DFT results

| Formula | System | Theory | Result |
|---|---|---|---|
| rock-salt ZnO with 4.17% Al substitution and 2.08% compensating cation vacancies (both per cation site) | σ = 0, single SQS configuration, Zn45Al2O48 | r²SCAN+rVV10 | mean q_B(Zn) 1.34 e; mean q_B(Al) 2.58 e; mean q_B(O) -1.36 e |
| zinc blende ZnS doped with 4.17% Mg on the cation sites | σ = 0, single SQS configuration, Zn46Mg2S48 | r²SCAN+rVV10 | mean q_B(Zn) 0.97 e; mean q_B(Mg) 1.67 e; mean q_B(S) -0.99 e |
| Pca2₁ Hf0.5Zr0.5O2 with Zn on 6.25% and W on 6.25% of the cation sites | σ = 0, single SQS configuration, Hf14Zr14Zn2W2O64 | r²SCAN+rVV10 | mean q_B(Zn) 1.41 e; mean q_B(Hf) 2.73 e; mean q_B(Zr) 2.69 e; mean q_B(W) 3.14 e; mean q_B(O) -1.33 e |